Simulation summary

- amorphous HfO₂ surface with an OH density of 6.7 nm⁻², methoxo(methyl)bis(methylcyclopentadienyl)hafnium adsorbed on a full inhibitor layer of (dimethylamino)trimethylsilane (bound by SiMe3(NMe2) + H* → SiC3H9* + C2H7N; 2.5 per nm²), 1.19 nm² cell: r2SCAN+rVV10 (remark: one patch of a glass that a learned potential made) smallest adsorbate–inhibitor H–H separation 2.19 Å, vertical distance of the precursor's Hf above the undisturbed layer's highest heavy atom 0.7 Å, Bader charge of the adsorbate 0.01 e
- anatase TiO₂, aluminum interstitial migration, path: the lowest for long-range travel, charge +3: r²SCAN (remark: not checked against measurements) lowest principal value of the elastic dipole difference, saddle point minus orientation-averaged ground state (positive = expansive) -4.0 eV, middle eigenvalue of ΔP = P_saddle − ⟨P_ground state⟩, with ⟨ ⟩ the average over orientations (positive for lattice expansion) -1.4 eV, largest principal value of the saddle-point elastic dipole tensor relative to the orientationally averaged ground-state dipole tensor (positive for lattice expansion) 4.7 eV
- gaseous InBr3, from the crystal with space group C2/m, 2 formula units per primitive cell: rev-vdW-DF2 dipole moment magnitude 0.00 D, harmonic wavenumber of the lowest-frequency vibrational mode 57 1/cm
- silylation channel of the gas-phase SiHCl₃ + SiH₄ reaction leading to SiH₃SiHCl₂ + HCl: transition-state theory with Eckart tunneling on PBE0-D3(BJ)//ωB97X-D3(BJ) (remark: not checked against measurements) log10 k_HPL at 100 °C (k in cm³/molecule/s) -44.2, log10 k_HPL at 200 °C (k in cm³/molecule/s) -37.5, log10 k_HPL at 300 °C (k in cm³/molecule/s) -33.1, log10 k_HPL at 400 °C (k in cm³/molecule/s) -29.9
- diamond cubic Si (Fd-3m), interstitial As, net spin 0 μB at charge +1 and 1 μB at charge 0: HSE (remark: the carrier moves to other atoms on the way, and a lower barrier may exist; one vibration describes it poorly; such barriers missed their lab check, and real ones can be far lower) Marcus barrier height for electron trapping at the defect with charge +1 0.16 eV
- Si₀.₅Ge₀.₅(100)-(2×1) surface with one H on each dimer atom, after F has replaced 4.9 H per nm², reaction H(surface) + 1/2 F2(g) → F(surface) + 1/2 H2(g), 1.23 nm² cell: RPBE//r2SCAN+rVV10 (remark: r2SCAN+rVV10 missed its lab check on metals; a rebuilt layer, which a real surface needn't reach; one random arrangement of the alloy) cumulative average reaction energy up to this coverage, starting from zero -3.47 eV
- Au (Fm-3m), in shear on (001) along [100], other stresses relaxed: r²SCAN (remark: this method missed its lab check; so low a stress is rough, and there may be a later peak) ideal shear strength (first maximum of the true stress) 0.95 GPa, theoretical shear strength normalised by the shear modulus 0.040
- removal of one neutral chlorine atom from gaseous NbF₂Cl₂⁻ to leave NbF₂Cl⁻: ωB97M-V//ωB97X-D3(BJ) (remark: not checked against measurements; a ground state's spin is unsure) energy of dissociation at 0 K 4.75 eV
- CH₃ adsorbate on the Al termination of θ-CuAl₂(001) with an existing nitrogen adlayer of 8.2 atoms nm⁻², 1.46 nm² cell: RPBE//rev-vdW-DF2 (remark: the same calculation in rev-vdW-DF2 missed its lab check on clean surfaces; the surface itself rearranges; the search may have missed a lower arrangement of the layer; may include a further rebuilding of the surface) chemisorption or physisorption energy (negative if bound) -1.86 eV, adsorption energy relative to that on the clean surface (positive = destabilized) 0.09 eV
- amorphous multicomponent oxide with In, Ga and Zn cations in a mole ratio of 4:1:1, H that isn't a hydroxyl's at an O vacancy holding one H (charge 0; with one electron trapped on metals): LAK on r2SCAN geometries (remark: not checked against measurements; a learned potential made the glass; such forms are almost never the stable ones; most sites may ionize in a larger cell; some sites aren't minima in HSE06; some sites ionize in HSE06) A_iso(¹H) (avg. of 7 sites) 32 MHz, lowest of 7 site values of the isotropic ¹H hyperfine parameter 7 MHz, isotropic part of the ¹H hyperfine tensor (highest value among 7 sites) 89 MHz, ¹H isotropic hyperfine coupling (A_iso) scatter (1σ, N = 7 sites) 30 MHz
- vacancy-compensated Sb-doped Hf₀.₅Zr₀.₅O₂ (monoclinic, P21/c) with 18.8% Sb on cation sites and 4.69% vacancies on O sites, stress-free, one quasi-random Hf13Zr13Sb6O61 cell: HSE (remark: not checked against measurements) theoretical electronic band gap (counting any defect levels) 3.02 eV
- CuBe (Pm3̄m), averaged over orientations, single crystal with fully diffuse surfaces: PBEsol + a Boltzmann size-effect model (remark: not checked against measurements; its bulk resistivity comes from a calculation that missed its lab check) line resistivity at 295 K (5 nm CD, aspect ratio 1) 16.5 μΩ cm, line resistivity at 295 K (10 nm CD, aspect ratio 1) 10.2 μΩ cm, line resistivity at 295 K (20 nm CD, aspect ratio 1) 6.98 μΩ cm, line resistivity at 295 K (50 nm CD, aspect ratio 1) 5.09 μΩ cm
- oxygen vacancy with incorporated fluorine near the interface between amorphous HfO₂ and the amorphous InGaZnO₄ beneath it, 1.1 Å into the amorphous HfO2 from interface 1: r²SCAN (remark: one site in one model; a nearby site is lower; a lower state of another sort isn't counted; a lower structure may be missing; includes a wider rearrangement of the stack; not checked against measurements) fluorine binding energy (positive when bound, relative to the free atom) for EF at the top of the valence band of amorphous InGaZnO₄ 4.94 eV, energy required to remove the F atom to a free atom, with the Fermi level at midgap of amorphous InGaZnO₄ 5.69 eV, binding energy of F relative to a free F atom (positive if bound), Fermi level at the CBM of amorphous InGaZnO₄ 6.45 eV
- polar Pca2₁ Hf₀.₅Zr₀.₅O₂ with cation-site fractions of 3.12% In and 3.12% Ta, stress-free, one quasi-random Hf15Zr15InTaO64 cell, lowest unconstrained path found for polarization reversal in 32 formula units: GGA-PBEsol (remark: not checked against measurements) energy barrier for polarization reversal 53.5 meV per formula unit
- bare Cu(111), Cl atom (bonded to Mo, and to Cu of the surface; one of 2 alike) of intact adsorbed MoCl5, coverage 1.14 per nm²: PBEsol ΔSCF on r2SCAN+rVV10 geometries (remark: not checked against measurements; may include a change of magnetic state) Cl 2p3/2 binding energy shift relative to Cl bonded to H in gas-phase HCl (work function of the adsorbate-free surface added) -4.06 eV
- wurtzite GaN with 8.33% Gd on the cation sublattice, stress-free, one quasi-random Ga44Gd4N48 cell, single domain: r2SCAN+rVV10 (remark: this method missed its lab check) d33 4.5 pm/V, d31 -2.2 pm/V, d15 -3.7 pm/V, effective thin-film piezoelectric constant d33,f, clamped in plane, along c 3.11 pm/V
- electron-impact dissociative attachment of HCOCl gas forming ClCO and H⁻: PBE0-D3(BJ)//ωB97X-D3(BJ) (remark: not checked against measurements) thermodynamic threshold (T = 0 K) 3.19 eV
- the Si adatom on Si/Ta-terminated C40 TaSi2(11-20), ideal cut, lowest-energy termination: r²SCAN (remark: this method missed its lab check on pure metals' adatoms; this ideal face wouldn't be stable in equilibrium) migration barrier along [001] 1.49 eV, Em (⊥ [001]) 1.41 eV
- Al vacancy on the Sc-terminated (100) surface of C15 Al₂Sc, ideal cut, lowest-energy termination: RPBE (remark: the same calculation in r2SCAN missed its lab check on pure metals' adatoms; its lowest form is Sc vacancy plus Sc on Al's site; may include the magnetism of the slab's underside; uses lower magnetic states in which it wasn't relaxed; this ideal face wouldn't be stable in equilibrium) hopping barrier in the faster of two perpendicular in-plane directions 1.12 eV, activation energy of diffusion, formation plus migration (along the faster of two perpendicular surface axes, stoichiometric crystal at 300 °C) 1.52 eV, migration barrier counted from the lowest metastable state on its path (along the faster of two perpendicular surface axes) 0.70 eV, migration energy along the slower of two perpendicular surface directions 1.74 eV, activation energy of diffusion, formation plus migration (along the slower of two perpendicular surface axes, stoichiometric crystal at 300 °C) 2.14 eV, migration barrier counted from the lowest metastable state on its path (along the slower of two perpendicular surface axes) 1.32 eV
- gaseous Rh(NH2), name: amidorhodium: ωB97X-D3(BJ) r(Rh-N) 1.896 Å
- Pb₂ZrTiO₆ (R3m), Wᵢ: r²SCAN nearest-neighbour distance dNN of W (neighbour: O), charge +6 1.86 Å, nearest-neighbour distance dNN of W (neighbour: O), charge +2 2.05 Å, nearest-neighbour distance dNN of W (neighbour: O), charge +1 2.12 Å, nearest-neighbour distance dNN of W (neighbour: O), charge 0 2.11 Å, nearest-neighbour distance dNN of W (neighbour: O), charge -1 2.14 Å, nearest-neighbour distance dNN of W (neighbour: O), charge -2 2.17 Å
- Si dangling bond backed by two O and one Si near the SiO₂/Si(111) interface, 1.4 Å into the amorphous SiO2 from interface 1, total charge 0, reaction: Si• + NH3 → Si-NH2 + H: HISS (remark: one path at one site in one model; the released atom ends up bonded, not free; an end point may not be fully relaxed; more than one step, with one saddle converged; not checked against measurements) relative energy of the transition state (zero: separated neutral dangling bond and NH₃ gas molecule) 0.37 eV
- HfO₂:Er (Pca2₁, 6.25% cation-site substitution, 1.56% of O sites vacant for charge balance), stress-free, one quasi-random Hf30Er2O63 cell, uniform polarization reversal with oxygen crossing the cation planes, through Pbcm: HSE06 on r2SCAN+rVV10 geometries (remark: 4f levels left out) theoretical electronic band gap (at the transition state) 4.76 eV
- hydroxylated monoclinic ZrO₂ (1̄11) facet with 4.5 μ-OH groups per nm², surface Zr atom (bonded to 6 O, and to O of the adsorbate; 1.8 Å below the adsorbate-free surface's top heavy atom) beside intact adsorbed MoO2Cl2, coverage 0.75 per nm²: PBEsol ΔSCF on r2SCAN+rVV10 geometries (remark: its lab check passed, but had no case like this; its calibration, in a metal, may not carry over; a bond of the surface opens; less sure for a transition metal in a compound) Zr 3d5/2 core-level binding energy (CLBE, from the surface's pre-adsorption vacuum level, aligned to one measured peak) 185.89 eV